First-principles data

Calculations on AlH3(N(CH3)3)/Al3Sc(111) (Al/Sc termination) with RPBE//rev-vdW-DF2 (remark: the same calculation in rev-vdW-DF2 missed its lab check on binding energies; some starts fell apart, so it may be short-lived) yield a harmonic free energy of adsorption at 10 Pa (200 °C) of 0.60 eV, a harmonic free energy of adsorption at 10 Pa (300 °C) of 0.86 eV and a harmonic free energy of adsorption at 10 Pa (400 °C) of 1.12 eV.
With optB88-vdW//rev-vdW-DF2, we obtain for MoF4 adsorbed on Mo(321) (remark: the same calculation in rev-vdW-DF2 missed its lab check on binding energies; some starts fell apart, so it may be short-lived) a harmonic free energy of adsorption at 10 Pa (200 °C) of -3.71 eV, a harmonic free energy of adsorption at 10 Pa (300 °C) of -3.41 eV and a harmonic free energy of adsorption at 10 Pa (400 °C) of -3.10 eV.
With r2SCAN+rVV10//rev-vdW-DF2, we obtain for atomic F adsorbate on the Si termination of PtSi(011) (b < a < c) (remark: the same calculation in rev-vdW-DF2 missed its lab check on binding energies) a harmonic free energy of adsorption at 10 Pa (200 °C) of -4.68 eV, a harmonic free energy of adsorption at 10 Pa (300 °C) of -4.47 eV and a harmonic free energy of adsorption at 10 Pa (400 °C) of -4.26 eV.
With optB88-vdW//rev-vdW-DF2, we obtain for Si3H8 adsorbed on Si-terminated MnP-type RhSi(011) (axes b < a < c) (remark: the same calculation in rev-vdW-DF2 missed its lab check on binding energies; some starts fell apart, so it may be short-lived) a harmonic free energy of adsorption at 10 Pa (200 °C) of 0.53 eV, a harmonic free energy of adsorption at 10 Pa (300 °C) of 0.84 eV and a harmonic free energy of adsorption at 10 Pa (400 °C) of 1.15 eV.